Computed values

Calculations on orthorhombic HfInCuTe3 in No. 62 with r2SCAN+rVV10 yield a volume of 27.9 Å³/atom.
Calculations on monoclinic C2H7NO2S in No. 14 with r2SCAN+rVV10 yield a mean Bader basin volume (C) of 10.1 Å³, a mean Bader basin volume (H) of 5.7 Å³, a mean Bader basin volume (O) of 18.2 Å³, a mean Bader basin volume (N) of 14.0 Å³ and a mean Bader basin volume (S) of 5.6 Å³.
With DFT (r2SCAN), we obtain for orthorhombic IrNi5Ge2 in No. 55 a field gradient Vzz (Ge) of 2.92 ×10²¹ V/m², a field gradient's asymmetry (Ge) of 0.35, a quadrupole coupling size (Ge) of 13.8 MHz and a highest NQR line (Ge) of 2.28 MHz.
With DFT (r2SCAN), we obtain for orthorhombic Zn2PdY in No. 63 a field gradient Vzz (Y) of 4.58 ×10²¹ V/m², a field gradient's asymmetry (Y) of 0.51, a field gradient Vzz (Pd) of 11.2 ×10²¹ V/m², a field gradient's asymmetry (Pd) of 0.11, a quadrupole coupling size (Pd) of 179 MHz and a highest NQR line (Pd) of 53.7 MHz.
Calculations on Ba2Sr4As3O2 in I4/mmm with r2SCAN+rVV10 yield a resistivity times mean free path along worst axis of 674 ×10⁻¹⁶ Ω m².
With DFT (r2SCAN), we obtain for orthorhombic Al2MgLa8 in No. 71 a reflectance (450 nm) of 65 %, a reflectance (550 nm) of 68 %, a reflectance (633 nm) of 68 % and a reflectance (650 nm) of 67 %.
Calculations on monoclinic NbInCsCl6 in No. 15 with r2SCAN+rVV10 shifted to the HSE06 gap yield a refractive index at long wavelengths of 1.95, an electronic permittivity of 3.80, a refractive index at 589 nm of 1.93, a birefringence at long wavelengths of 0.199, a birefringence at 589 nm of 0.204 and an onset of direct absorption at 1 per μm of 1.58 eV.
Calculations on cubic RuCrVSi in No. 216 with DFT (r2SCAN) yield a mean Bader charge (V) of 0.98 e, a mean Bader charge (Cr) of 0.35 e, a mean Bader charge (Ru) of -1.15 e and a mean Bader charge (Si) of -0.18 e.
With r2SCAN+U, we obtain for orthorhombic MgMnO5As in No. 19 a formation energy of -2.02 eV/atom.
With r2SCAN+rVV10 shifted to the HSE06 gap, we obtain for triclinic C4H11NO6P2 in No. 2 a refractive index at 589 nm (at 42° from c) of 1.60, a refractive index at 589 nm (at 36° from a) of 1.63 and a refractive index at 589 nm (at 49° from c) of 1.65.
Calculations on monoclinic PaLa2K3Se6 in No. 12 with r2SCAN+rVV10 yield a states at the Fermi level of 0.48 per eV per atom.
Calculations on tetragonal In2PdIr in No. 123 with DFT (r2SCAN) yield a states at the Fermi level per eV per atom of its element (Ir 5d) of 0.63, a states at the Fermi level per eV per atom of its element (Pd 4d) of 0.19, a states at the Fermi level per eV per atom of its element (In 5s) of 0.040 and a states at the Fermi level per eV per atom of its element (In 5p) of 0.24.
With r2SCAN+rVV10 shifted to the HSE06 gap, we obtain for C3N3Cl3 in C2/c a refractive index at long wavelengths of 1.79, an electronic permittivity of 3.20, a refractive index at 589 nm of 1.83, a birefringence at long wavelengths of 0.383, a birefringence at 589 nm of 0.417 and a Abbe number of 31.
Calculations on monoclinic IrScO4 in No. 14 with DFT (r2SCAN) yield an electron mass (at 14° from c) of 1.3 m_e, an electron mass (at 14° from the normal to the bc plane) of 3.5 m_e and an electron mass (along b) of 5.6 m_e.
With DFT (r2SCAN), we obtain for Zn4AsNBr2 in I-4 a mean Bader basin volume (Zn) of 15.1 Å³, a mean Bader basin volume (As) of 28.1 Å³, a mean Bader basin volume (N) of 15.5 Å³ and a mean Bader basin volume (Br) of 32.8 Å³.
Calculations on cubic CoU in No. 199 with DFT (r2SCAN) yield a plasma frequency of 1.14 eV, a rms Fermi velocity of 1.06 ×10⁵ m/s and a resistivity times mean free path of 46.0 ×10⁻¹⁶ Ω m².